Computed values

Compound  Space group  System  Functional  Remark  Result
MnCu4Hg5  P4/mmm  -  vdW-DF2  -  density of states within about 0.2 eV of the Fermi level 0.371 states/eV per atom; spin polarisation near the Fermi level -26.06 %; largest spin moment on one atom 3.870 μB
TaIrNi2  P4/mmm  -  OFR2  -  density of states within about 0.2 eV of the Fermi level 0.362 states/eV per atom; mean Fermi velocity 2.570 10⁵ m/s
Ag7Cu  P4/mmm  +2% biaxial strain in the (110) plane  MS2  -  density of states within about 0.2 eV of the Fermi level 0.283 states/eV per atom
Sc3CoGa3Ge2  P-62m  +1.5% uniaxial strain along [1-100], other dimensions held  HSE06  -  density of states within about 0.2 eV of the Fermi level 0.211 states/eV per atom; energy relative to the unstrained cell 2.193 meV/atom; uniaxial stress, positive in tension 2.760 GPa
L12 TiPd3  Pm-3m  -  AM05  -  density of states within about 0.2 eV of the Fermi level 0.612 states/eV per atom; mean Fermi velocity 1.958 10⁵ m/s
FePdAs  P4/nmm  -  r²SCAN+SOC  -  density of states within about 0.2 eV of the Fermi level 0.682 states/eV per atom; largest spin moment on one atom 2.883 μB; largest orbital moment on one atom, in size 0.038 μB
MgTaBi  P4/nmm  -  LDA  -  density of states within about 0.2 eV of the Fermi level 0.805 states/eV per atom
AgCu4In3  P3m1  -  PBEsol  -  density of states within about 0.2 eV of the Fermi level 0.328 states/eV per atom
BaVCoP2  I-4m2  at 3 GPa  r2SCAN  -  density of states within about 0.2 eV of the Fermi level 0.585 states/eV per atom; spin polarisation near the Fermi level -31.04 %; largest spin moment on one atom 1.270 μB
Rh3Pt2Ni  P3m1  -  LDA  not the ground state  density of states within about 0.2 eV of the Fermi level 1.994 states/eV per atom; spin polarisation near the Fermi level -4.88 %; largest spin moment on one atom 0.670 μB
Au2AgIn2Sn  R3m  -2.4% biaxial strain in the (0001) plane  mTASK  -  density of states within about 0.2 eV of the Fermi level 0.291 states/eV per atom
InAu2Sb  P4/mmm  -  HSE06  -  density of states within about 0.2 eV of the Fermi level 0.329 states/eV per atom; mean Fermi velocity 12.14 10⁵ m/s